DD-PBE0 on HSE06 geometries gives the vacancy-F pair (V_O–F_O) in cubic Y2O3 in Ia-3, No. 206 (charge 0, spin 1/2, about C1 symmetry, nucleus: Y with 5 O at 2.21 to 2.36 Å, 3.88 Å from the atom with the most spin) (remark: hardly checked against measurements for such a metal; the orbital term is left out, and may be large; the isotropic part lacks core polarization) a ⁸⁹Y isotropic hyperfine coupling constant of 12.1 MHz and an axial component b of the ⁸⁹Y hyperfine tensor (where A∥ = a + 2b) of -2.97 MHz.